Simulation summary

compound  space group  system  experiment  method  remark  result
SrW$_{2}$O$_{6}$  No. 162  -  -  PET-OMAD-S (machine-learned potential)  -  lowest optical phonon at the zone centre (negative if imaginary) -123.2 cm⁻¹
Ta2Cr3C2N3  P3m1  -2.25% biaxial strain in the (0001) plane  -  PET-OMAD-S (machine-learned potential)  -  energy relative to the unstrained cell 21.16 meV/atom; mean in-plane stress, positive in tension -17.02 GPa
C16H12O2Se9  P-1  on the lattice of C16H12O2S9  -  PBEsol+D3(BJ)  -  mean electron mass 5.28 electron masses
VMoF$_{6}$  No. 123  P4/mmm order with 67% unlike pairs  -  r2SCAN  doubtful: it includes the strain energy of another functional's geometry  energy relative to the Fm-3m order -281.2 meV/atom
Sc$_{3}$RhCo$_{2}$  No. 139  at 1.5 GPa  -  r2SCAN  -  volume 15.8 Å³ per atom
In5AlAs4Sb2  Pmm2  -  -  PBEsol  -  energy of formation -0.16 eV per atom
SnZnSe$_{2}$  No. 123  -  -  LDA  -  calculated band gap 0.00 eV
In$_{3}$GaBSb$_{5}$  No. 160  -  -  MVS  -  calculated band gap 0.00 eV
GaAl6P4As3  R3m  -  -  PET-MAD-S 1.6 (machine-learned potential)  -  volume 21.5 Å³ per atom
Ag2CuPTe4  I-4  -  -  r2SCAN  -  volume 28.7 Å³ per atom
ordered GaTe$_{0.5}$Se$_{0.5}$  -  isolated sheet  -  HLE17  doubtful  ionization potential 7.08 eV
TaRuCoGa  No. 216  +2% biaxial strain in the (111) plane, other dimensions held  -  PBEsol+SOC  -  net moment 0.25 μB per atom
Pb3Ge5Se2Te6  Cm  +1% uniaxial strain along [100], other dimensions held  -  r2SCAN  -  mean electron mass 0.39 electron masses
B$_{13}$O$_{2}$  No. 166  -  -  MACE-MPA-0 (machine-learned potential)  doubtful: it relaxed to a cell whose proportions differ from the given one's by over 8%; without LO-TO splitting  top optical phonon 1333 cm⁻¹
Ir$_{2}$Ge$_{3}$  No. 15  -  -  PBEsol  -  energy of formation -0.29 eV per atom
Re$_{2}$Co$_{2}$Pd$_{2}$GaAl  No. 115  -  -  r2SCAN  -  energy of formation 0.04 eV per atom
TiVAl  No. 107  -  -  r2SCAN  doubtful  energy of formation -0.26 eV per atom
Ga$_{2}$Se$_{3}$ (gallium(III) selenide)  No. 169  -  Ga2Se3 (phase not stated): band gap = 1.9 eV  HSE06  -  calculated band gap 1.96 eV
CuWO3F2  P21/m  at 8 GPa  -  PBEsol  -  net moment 0.14 μB per atom
MgLaIrGe$_{2}$  No. 22  F222 order  -  MACE-MPA-0 (machine-learned potential)  -  energy of formation -0.67 eV per atom
InGaAsSb  P4/mmm  at 1 GPa  -  optB88-vdW  -  volume 24.8 Å³ per atom
Cu$_{2}$CdSnSeTe$_{3}$  No. 8  -  -  MACE-MPA-0 (machine-learned potential)  -  bulk modulus 43 GPa
Sb3AsS3  R-3m  -1.5% biaxial strain in the (0001) plane  -  r²SCAN+D3(BJ)  -  lattice constant a 3.859 Å; lattice constant c 80.72 Å; density 5.133 g/cm³; mean distance to the nearest neighbour 2.687 Å; shortest distance from Sb to its first shell of neighbours 2.646 Å; longest distance from Sb to its first shell of neighbours 2.876 Å
BaWO$_{4}$ (barium tungstate)  No. 63  -  -  r²SCAN50  -  calculated smallest direct gap 6.474 eV
LiSb$_{3}$O$_{8}$  No. 12  -  -  HSE06  -  calculated smallest direct gap 2.007 eV
CdZn4S2Se3  I-4m2  -  -  PBEsol  -  lowest optical phonon at the zone centre (negative if imaginary) 42.25 cm⁻¹
In$_{3}$BiO$_{7}$  No. 63  -  -  r2SCAN  -  volume 12.8 Å³ per atom
Ag$_{2}$O (silver oxide)  No. 74  -  Ag2O (Pn-3m): band gap = 1.4 eV (direct, approximate)  HSE06  -  calculated band gap 0.85 eV
GaB4P5  R3m  -1.5% biaxial strain in the (0001) plane, other dimensions held  -  GFN1-xTB (tight binding)  -  calculated band gap 0.24 eV
PbZnTe$_{2}$  No. 156  -  -  LDA  -  calculated band gap 0.52 eV
Au4In3Sn3Sb2  R3m  -  -  PBEsol  -  energy of formation -0.14 eV per atom
TiMnFePt  No. 47  -  -  r2SCAN  doubtful  net moment 1.23 μB per atom